{"formula": "Te-substituted 2H-MoS₂ (P63/mmc, 1% of S replaced, N_Te = 3.7×10²⁰ cm⁻³)", "case": "bulk layered structure, periodically repeated neutral impurities, r2SCAN+rVV10 lattice of the pure host, spin-orbit coupling not included", "xc": "LAK on r2SCAN+rVV10 geometries", "remark": "not checked against measurements", "v_doped/v_undoped (conduction band velocity, supercell folding corrected, at the filling level for one electron per dopant)": 1.02, "retained spectral weight (unfolded conduction band, at the level for 1 electron/dopant) [%]": 98, "fraction of conduction-band weight on tellurium at the level one electron per dopant would fill to [%]": 0.7, "contribution of the replaced host atom to the conduction band before doping, at the Fermi level for one electron per dopant [%]": 0.3}
{"formula": "Si₃Ge:Ga (P-4m2, [Ga] = 1.9×10²⁰ cm⁻³, 0.521% of Si sites)", "case": "chemically ordered alloy, neutral supercell dopants, site coordinated by 2 Si + 2 Ge, host r2SCAN lattice constants, mm2 site symmetry, SOC neglected", "xc": "TASK on r2SCAN geometries", "remark": "not checked against measurements; another form is close in energy, and other methods may prefer it", "band velocity renormalization v/v_undoped at the Fermi surface (corrected for Brillouin-zone folding)": 0.98, "Bloch spectral weight of the unfolded band at the Fermi level EF [%]": 81, "contribution of gallium orbitals to the band on the Fermi surface (FS) [%]": 2.7, "projection of the pristine host band onto the atom the dopant replaces, at the Fermi surface [%]": 0.3}
{"formula": "InAlP₂:Cd (P-4m2, [Cd] = 3.4×10²⁰ cm⁻³, 3.12% of In sites)", "case": "non-SOC calculation, ordered alloy host at its undoped r2SCAN lattice constants, periodic neutral impurity array", "xc": "DFT (r2SCAN)", "remark": "not checked against measurements; the mass is rough, as the band is strongly mixed", "band velocity renormalization v/v_undoped at the Fermi surface (corrected for Brillouin-zone folding)": 0.95}
{"formula": "F-43m GaSb host with silicon incorporated at 3.12% of the antimony lattice positions (5.5×10²⁰ cm⁻³)", "case": "without spin-orbit coupling, r2SCAN+rVV10 cell size and shape kept as before doping, periodically spaced neutral dopants", "xc": "DFT (r2SCAN)", "remark": "not checked against measurements", "band velocity renormalization v/v_undoped at the Fermi surface (corrected for Brillouin-zone folding)": 0.99, "Bloch spectral weight of the unfolded band at the Fermi level EF [%]": 99, "contribution of silicon orbitals to the band on the Fermi surface (FS) [%]": 1.4, "projection of the pristine host band onto the atom the dopant replaces, at the Fermi surface [%]": 2.4}
{"formula": "F-43m BP host with selenium incorporated at 1.56% of the phosphorus lattice positions (6.7×10²⁰ cm⁻³)", "case": "periodic dopants in charge state q = 0, undoped lattice parameters from r2SCAN, w/o SOC", "xc": "LAK on r2SCAN geometries", "remark": "not checked against measurements", "band velocity renormalization v/v_undoped at the Fermi surface (corrected for Brillouin-zone folding)": 0.98, "Bloch spectral weight of the unfolded band at the Fermi level EF [%]": 93, "contribution of selenium orbitals to the band on the Fermi surface (FS) [%]": 3.1, "projection of the pristine host band onto the atom the dopant replaces, at the Fermi surface [%]": 1.0}
{"formula": "rutile-phase GeO₂ (space group P42/mnm) with 4.17% of the Ge atoms replaced by Mo (1.5×10²¹ cm⁻³)", "case": "periodic dopants in charge state q = 0, undoped lattice parameters from r2SCAN, w/o SOC", "xc": "DFT (r2SCAN)", "remark": "not checked against measurements", "v_doped/v_undoped (conduction band velocity, supercell folding corrected, at the filling level for one electron per dopant)": 0.93, "retained spectral weight (unfolded conduction band, at the level for 1 electron/dopant) [%]": 91, "fraction of conduction-band weight on molybdenum at the level one electron per dopant would fill to [%]": 2.9, "contribution of the replaced host atom to the conduction band before doping, at the Fermi level for one electron per dopant [%]": 2.3}
{"formula": "AlSb (space group F-43m) doped with Ge to 1.1×10²¹ cm⁻³ (6.25% substitution of Sb)", "case": "without spin-orbit coupling, r2SCAN+rVV10 cell size and shape kept as before doping, periodically spaced neutral dopants", "xc": "TASK on r2SCAN geometries", "remark": "not checked against measurements", "band velocity renormalization v/v_undoped at the Fermi surface (corrected for Brillouin-zone folding)": 1, "Bloch spectral weight of the unfolded band at the Fermi level EF [%]": 93, "contribution of germanium orbitals to the band on the Fermi surface (FS) [%]": 8.4, "projection of the pristine host band onto the atom the dopant replaces, at the Fermi surface [%]": 5.4}
{"formula": "ZnO (P63mc) with Bi on 2.78% of the Zn sites (1.2×10²¹ cm⁻³)", "case": "periodic array of neutral dopants, at the undoped r2SCAN lattice, no spin-orbit coupling", "xc": "TASK on r2SCAN geometries", "remark": "not checked against measurements", "band velocity renormalization v/v_undoped at the Fermi surface (corrected for Brillouin-zone folding)": 0.89, "Bloch spectral weight of the unfolded band at the Fermi level EF [%]": 82, "contribution of bismuth orbitals to the band on the Fermi surface (FS) [%]": 4.9, "projection of the pristine host band onto the atom the dopant replaces, at the Fermi surface [%]": 1.2}
{"formula": "MgZnO₂, Pmc2₁ phase, with 3.12% of O replaced by Cl (1.3 × 10^21 cm^-3)", "case": "ordered alloy, periodic array of neutral dopants, site beside 2 Mg and 2 Zn, at the undoped r2SCAN lattice, site symmetry m, no spin-orbit coupling", "xc": "TASK on r2SCAN geometries", "remark": "not checked against measurements; another form is close in energy, and other methods may prefer it", "band velocity renormalization v/v_undoped at the Fermi surface (corrected for Brillouin-zone folding)": 0.99, "Bloch spectral weight of the unfolded band at the Fermi level EF [%]": 97, "contribution of chlorine orbitals to the band on the Fermi surface (FS) [%]": 1.6, "projection of the pristine host band onto the atom the dopant replaces, at the Fermi surface [%]": 2.1}
{"formula": "anatase TiO2 (I41/amd) with Hf on 6.25% of the Ti sites (1.8×10²¹ cm⁻³)", "case": "periodic array of neutral dopants, at the undoped r2SCAN lattice, no spin-orbit coupling", "xc": "DFT (r2SCAN)", "remark": "not checked against measurements", "v_doped/v_undoped (conduction band velocity, supercell folding corrected, at the filling level for one electron per dopant)": 1.02, "retained spectral weight (unfolded conduction band, at the level for 1 electron/dopant) [%]": 92, "fraction of conduction-band weight on hafnium at the level one electron per dopant would fill to [%]": 0.4, "contribution of the replaced host atom to the conduction band before doping, at the Fermi level for one electron per dopant [%]": 6.0}
{"formula": "2H-MoSe₂ (space group P63/mmc) doped with 2.0×10²¹ cm⁻³ oxygen occupying 6.25% of the selenium sites", "case": "bulk layered structure, periodically repeated neutral impurities, r2SCAN+rVV10 lattice of the pure host, spin-orbit coupling not included", "xc": "TASK on r2SCAN+rVV10 geometries", "remark": "not checked against measurements", "v_doped/v_undoped (conduction band velocity, supercell folding corrected, at the filling level for one electron per dopant)": 0.73, "retained spectral weight (unfolded conduction band, at the level for 1 electron/dopant) [%]": 81, "fraction of conduction-band weight on oxygen at the level one electron per dopant would fill to [%]": 1.6, "contribution of the replaced host atom to the conduction band before doping, at the Fermi level for one electron per dopant [%]": 1.1}